molybdenum(IV) oxide [R3m] / r2SCAN+U+rVV10 / elastic constant C11 508 GPa / elastic constant C12 193 GPa / elastic constant C13 13.5 GPa / elastic constant C33 60.6 GPa / elastic constant C44 15.8 GPa / elastic constant C14 4.5 GPa
CeYO₂S [P3m1] / HSE06 / computed direct gap Eg^dir 2.70 eV
SrFeOS [P2₁/m] / r2SCAN / average QTAIM atomic volume of Sr 17.6 Å3 / average QTAIM atomic volume of Fe 11.1 Å3 / average QTAIM atomic volume of O 13.7 Å3 / average QTAIM atomic volume of S 29.2 Å3
PtSc₆Se₃S₂ [C2/m] / r2SCAN / average QTAIM atomic volume of Pt 31.3 Å3 / average QTAIM atomic volume of Sc 11.0 Å3 / average QTAIM atomic volume of Se 29.0 Å3 / average QTAIM atomic volume of S 25.5 Å3
C₁₂H₁₅ClN₂OS [P1̄] / r2SCAN+rVV10 / average electron effective mass 15.00 m0
SrIn₂Sn₂ [P3̄m1] / r2SCAN / bulk modulus 38 GPa
YVMnSi2 [I-4m2] / r2SCAN / number of electrons in occupied 4d states per Y atom 2.2 / centre of gravity of the occupied Y 4d states with respect to the Fermi energy -2.67 eV / number of electrons in occupied 3d states per V atom 3.9 / centre of gravity of the occupied V 3d states with respect to the Fermi energy -1.76 eV / number of electrons in occupied 3d states per Mn atom 5.7 / centre of gravity of the occupied Mn 3d states with respect to the Fermi energy -2.69 eV
AgAuF3 [Pmmn] / r2SCAN / net magnetization 0.00 Bohr magnetons per atom